Simulation summary

TASK gives interstitial H near the interface of nitrided SiO2 on Si(110) (5.1 Å inside a-SiO₂ from interface 2, coordinated by 1 O (q = +1) or 1 Si (q = -1)) (remark: one site in one model; one charge is only metastable; its depth differs with its charge; the same calculation in HSE06 missed its lab check) a thermodynamic transition level ε(+1/0) relative to the Si valence band maximum of 1.17 eV and a thermodynamic transition level ε(0/-1) relative to the Si valence band maximum of -0.50 eV.
HSE06 (partly with r2SCAN force constants) + T-matrix and Boltzmann transport gives S on a lattice site (S_Si) in diamond cubic Si (Fd3̄m, cubic) (charge state q = 0) (remark: the same calculation in r2SCAN missed its lab check; rough, as it's largely extrapolated to long waves; rough, as its electronic state depends on the k-points; the force constants are rough) a lattice part of the thermal conductivity at 300 K with 1 × 10²¹ defects per cm³ of 19.5 W/mK.
r2SCAN gives tetragonal NbAl₃ (I4/mmm, tetragonal) (D0₂₂, ideal shear in the (110)[11̄1] system, relaxed (other stresses zero)) a shear-induced dilatation at 21% shear strain of 2.5 %, a shear-induced dilatation at 23.3% shear strain of 3.0 %, a shear-induced dilatation at 24.5% shear strain of 3.3 %, a shear-induced dilatation at 26.2% shear strain of 3.6 % and a shear-induced dilatation at 28% shear strain of 3.8 %.
LC-ωPBE-D3(BJ)/SMD//B3LYP-D4 gives the breaking of the Ge-O bond by HF(aq) in germanium silicate modeled as the cluster GeF₃-OSi(OH)₃ (3 additional explicit water molecules, 1 M etchant, associative mechanism, second alternative to the lowest pathway found) (remark: this method missed its lab check; rough, as a constrained structure stands in for a saddle) a largest free energy barrier at 25 °C measured from the reactants or any preceding minimum of 42.0 kJ/mol.